First-principles data

orthorhombic In$_4$GaAsSb$_4$ in Imm2, no. 44 | DFT-LDA (remark: doubtful: it includes the strain energy of another functional's geometry) | formation enthalpy: -0.10 eV atom⁻¹
tetragonal BeHgGe$_2$P$_4$ in I$\bar{4}$, no. 82 | PET-OMAD-S (machine-learned potential) | formation enthalpy: -0.12 eV atom⁻¹
trigonal WTiSe$_3$Te in P$\bar{3}$m1, no. 164 | rev-vdW-DF2 | formation enthalpy: -0.65 eV atom⁻¹
trigonal MgCdHg$_2$S$_4$ in P3m1, no. 156 | r2SCAN meta-GGA | formation enthalpy: -0.70 eV atom⁻¹
tetragonal ScTi$_4$Ga$_5$ in P4/mmm, no. 123 | r2SCAN meta-GGA (remark: doubtful: it includes the strain energy of another functional's geometry) | formation enthalpy: -0.53 eV atom⁻¹
tetragonal PbWO$_4$ | HSE06 hybrid DFT (remark: doubtful: it includes the strain energy of another functional's geometry) | formation enthalpy: -1.88 eV atom⁻¹; vs experiment: formation enthalpy -1121.3 kJ/mol (tetragonal, 298 K)
In7P4Sb3 in R3m | rSCAN (remark: doubtful: it includes the strain energy of another functional's geometry) | formation enthalpy: -0.25 eV atom⁻¹
In4B2As5Sb in P3m1 | DFT-LDA | formation enthalpy: 0.22 eV atom⁻¹